HSE06 hybrid DFT run on Cu6SnWSe4S4 in Imm2, +2.4% biaxial strain in the (010) plane, other dimensions held finished: lowest optical phonon frequency at Γ (imaginary shown as negative) = 51.93 cm⁻¹
SevenNet-0 (machine-learned potential) run on cubic Pd3In in Pm-3m, uniaxially strained by +1.6% along [110], zero transverse strain finished: lowest optical phonon frequency at Γ (imaginary shown as negative) = 94.22 cm⁻¹
MACE-MPA-0 (machine-learned potential) run on rhombohedral Sn7Se4Te3 in R3m finished: lowest optical phonon frequency at Γ (imaginary shown as negative) = 13.09 cm⁻¹
DFT (PBEsol) run on rhombohedral Hg6ZnS2Se5 in R3m, strained +1.12% in shear between [0001] and [1-100] finished: lowest optical phonon frequency at Γ (imaginary shown as negative) = 14.33 cm⁻¹
HSEsol run on KBeAs in P-6m2 finished: lowest optical phonon frequency at Γ (imaginary shown as negative) = 109.7 cm⁻¹
SOGGA11 run on tetragonal Ti2NbSn in P4/mmm finished: lowest optical phonon frequency at Γ (imaginary shown as negative) = 129.4 cm⁻¹
r2SCAN meta-GGA run on tetragonal Li2GaBS4 in I-4, lattice parameters set to Li2ScBS4 values finished: lowest optical phonon frequency at Γ (imaginary shown as negative) = 137.0 cm⁻¹, mean high-frequency relative permittivity = 4.764, long-wavelength refractive index n∞ averaged over polarisation directions = 2.183, extraordinary minus ordinary refractive index = 0.115
SevenNet-0 (machine-learned potential) run on TiRu2 in Fd-3m, on the lattice of TiCo2 finished: lowest optical phonon frequency at Γ (imaginary shown as negative) = -117.1 cm⁻¹
PET-OMat-S (machine-learned potential) run on rhombohedral Sc2IrNi3 in R-3m finished: lowest optical phonon frequency at Γ (imaginary shown as negative) = 86.50 cm⁻¹
HSE06 hybrid DFT run on tetragonal AgGaSnO4 in I-4 finished: lowest optical phonon frequency at Γ (imaginary shown as negative) = 56.25 cm⁻¹
HSE06 hybrid DFT run on cubic Co2FeSi in Fm-3m, +1.5% biaxial strain parallel to (001) finished: lowest optical phonon frequency at Γ (imaginary shown as negative) = 241.1 cm⁻¹
HSE06 hybrid DFT run on cubic spinel cadmium indate, uniaxially strained by -1% along [001] finished: lowest optical phonon frequency at Γ (imaginary shown as negative) = 88.12 cm⁻¹
SevenNet-l3i5 (machine-learned potential) run on monoclinic ordered Rb0.5K0.5TlAg2Te2 in C2/m finished: lowest optical phonon frequency at Γ (imaginary shown as negative) = 18.79 cm⁻¹
GFN1-xTB (tight binding) run on orthorhombic ordered Si0.5Ge0.125Sn0.375 in Pmm2 finished: lowest optical phonon frequency at Γ (imaginary shown as negative) = 38.62 cm⁻¹
r2SCAN meta-GGA run on SrTa2O6 in C2/m, +3.6% shear strain between [100] and [010] finished: lowest optical phonon frequency at Γ (imaginary shown as negative) = 104.9 cm⁻¹, mean high-frequency relative permittivity = 3.616, long-wavelength refractive index n∞ averaged over polarisation directions = 1.902
SevenNet-l3i5 (machine-learned potential) run on tetragonal NbRh2Hg in I4/mmm, +2% biaxial strain parallel to (001) (remark: doubtful: it relaxed to a cell whose proportions differ from the given one's by over 8%) finished: lowest optical phonon frequency at Γ (imaginary shown as negative) = -45.02 cm⁻¹